GGA-PBEsol run on Co (P6_3/mmc), freestanding 1.19 nm (0001) film, 6-atomic-layer slab, ordered Cl adsorption on the top side at a coverage of 9.6 × 10¹⁴ atoms/cm², conduction along [11-20] at 300 K (remark: not checked against measurements; the adsorbed atoms are so close that they probably repel and overlap; for the clean film: a lower magnetic state may have been missed) finished: ratio to the clean film's ballistic conductance (along the same crystal direction) = 0.800